DFT results

compound & symmetry & method & result \\
\hline
CaAgSb & Pnma & r2SCAN & phonon free energy F_ph(50 K) 20 meV/atom; phonon free energy F_ph(100 K) 13 meV/atom; phonon free energy F_ph(200 K) -15 meV/atom; phonon free energy F_ph(298 K) -54 meV/atom; phonon free energy F_ph(600 K) -219 meV/atom; phonon free energy F_ph(1000 K) -498 meV/atom \\
orthorhombic BaTb₂O₄ & Pnma & r2SCAN & average volume per atom 15.8 Å³/atom \\
triclinic Ca₂ZrTiSi₂O₁₀ & P1̄ & HSE06 & ε_∞ 3.52; real part of the refractive index 1.88; Δn 0.128; reflectance R (hν < E_g) 0.093; α_e 21.1 Å³ per formula unit \\
cubic Ba₂AuAs & Fm3̄m & r²SCAN+rVV10 & NN Ba–As separation 3.43 Å; NN Ba–Au separation 3.43 Å \\